First-principles data

At the PBEsol level, C migration along the Σ5 (210)[001] symmetric tilt grain boundary in fcc Rh (remark: the same calculation in r2SCAN missed its lab check) shows an activation energy Q for diffusion parallel to [001], incl. any defect formation of 1.32 eV, an activation energy Q for diffusion parallel to [1-20], incl. any defect formation of 1.60 eV, an activation energy in the easiest direction minus the bulk value of -0.50 eV and an Ea,gb(min) − Ea,bulk + ΔE_seg of -1.58 eV. At the r2SCAN level, Ni diffusion along the Σ5 (001) twist grain boundary in fcc Cu (remark: this method missed its lab check; may depend on the cell's width) shows an activation energy Q for diffusion parallel to [310], incl. any defect formation of 1.00 eV, an activation energy Q for diffusion parallel to [-130], incl. any defect formation of 1.00 eV, an activation energy in the easiest direction minus the bulk value of -1.28 eV and an Ea,gb(min) − Ea,bulk + ΔE_seg of -1.27 eV. According to r2SCAN, Mo self-diffusion along the Σ19 (116)[1-10] symmetric tilt grain boundary in bcc Mo (remark: this method missed its lab check; may depend on the cell's width) has an activation energy Q for diffusion parallel to [33-1], incl. any defect formation of 3.13 eV and an activation energy in the easiest direction minus the bulk value of -3.26 eV.